First-principles data

## one Al atom on substrate-free monolayer 1H-TaS₂ with an isolated O_S point defect in the top S sublayer, transition state for permeation through the layer
rev-vdW-DF2 results
r_min(Al–Ta): 2.77 Å
sheet deformation energy: 4.81 eV